DFT results

P4Br3Cl11 in #146 was studied in r²SCAN+D4, where its enthalpy of formation equals -0.70 eV per atom.
Mg3TeSe2 in #44 was studied in HSEsol, where its enthalpy of formation equals -1.27 eV per atom.
AlNiMn2 in #51 was studied in PBE, where its enthalpy of formation equals -0.21 eV per atom.
Within r²SCAN+U, CoSrGe2O6 in #173 is found to have an enthalpy of formation of -2.12 eV per atom.